HSE06 on r2SCAN+rVV10 geometries predicts that antipolar orthorhombic (Pbca) HfO2 with Zr on 50% of the cation sites, with the dopants filling adjacent cation planes in turn, normal to the polar phase's c axis (stress-free, Hf16Zr16O64 cell) (remark: not checked against measurements) has a highest filled level relative to the polar Pca21 phase's (aligned at the anions) of -0.12 eV and a lowest empty level relative to the polar Pca21 phase's (aligned at the anions) of -0.17 eV.
HSE06 on r2SCAN+rVV10 geometries gives antipolar orthorhombic (Pbca) Hf0.5Zr0.5O2 with Zn on 9.38% of the cation sites and compensating vacancies on 4.69% of the O sites (stress-free, one quasi-random Zr15Hf14Zn3O61 cell) (remark: not checked against measurements) a highest filled level relative to the polar Pca21 phase's (aligned at the anions) of 0.04 eV and a lowest empty level relative to the polar Pca21 phase's (aligned at the anions) of 0.19 eV.